{"compound": "In3Ga2AsSb4", "space_group": "Cm", "method": "PBEsol+D3(BJ)", "calculated bandgap [eV]": 0.00}